DFT results

When a Si dangling bond (Si₂O back-bonds) near the interface of SiO2 with Si0.75Ge0.25(001) strained to the Si lattice (0.7 Å into the Si0.75Ge0.25 from interface 2, total charge +1, reaction: Si-H → bare Si + H on a nearby anion) is calculated with HSE06 hybrid DFT (remark: one path at one site in one model; this method missed its lab check), the E_‡ relative to the neutral passivated site and a separate hole at the Si0.75Ge0.25 VBM is 1.95 eV and the energy of the final state relative to the neutral passivated site alone and a hole at the valence-band edge of Si0.75Ge0.25 is 1.92 eV.